Zr2TiRuN4 (space group P21/m), (010) surface, 6.4 Å film; GGA-PBEsol; DOS within ~0.2 eV of EF 0.356 states/eV per atom
NiIn6 (space group P4/mmm), Pb substituting for In (site 3 of 3), 1 in 24; r²SCAN (remark: doubtful: the cells may differ in a second way, such as a distortion that only some of them made, so their differences needn't come from the stated change); ΔE_sub 0.19 eV
yttrium platinum silicide (YPtSi) (space group Pnma); r²SCAN; a-axis length 7.012 Å; cell parameter along the b axis 4.279 Å; lattice parameter c 7.444 Å
(110) intermetallic Co2CuAl3 surface (space group P4/mmm), thickness t = 4.0 Å; SOGGA; DOS within ~0.2 eV of EF 0.764 states/eV per atom; largest on-site spin moment 0.733 μB